Computed values

## NbOI2-type NbOCl2 monolayer, at +4% biaxial strain, in a form with the cell's two metals shifted opposite ways, on the polar form's lattice
PBEsol results
remark: not checked against measurements
energy difference ΔE (this structure minus the polar one): 16.81 meV per 8-atom cell